DFT results

Formula	Symmetry	Functional	ΔHf [eV/atom]	experimental value
wurtzite SiC	-	r2SCAN	-0.29	SiC (phase not stated): formation enthalpy -65.3 kJ/mol (298 K, marked uncertain)
Hf5Ge3	P63/mcm	r2SCAN	-0.75	-